formula, case, functional, remark, lg(k/s⁻¹) per bond from Eyring theory at 80 °C and c(preassociated etchant) = 1 mol/L
wet-etch step in which aqueous HF2⁻ with NH4⁺ cleaves the Ge-Ge bond of GeH(OH)2-GeH3 (cluster model of Ge), "3 further explicit waters, etchant at 1 mol/L, its parts already together, associative path", LC-ωPBE-D3(BJ)/SMD//B3LYP-D4, this method missed its lab check; the change with temperature is unreliable; ωB97M-V's barriers for Ge and SiGe are far above those from measured etch rates, -11.2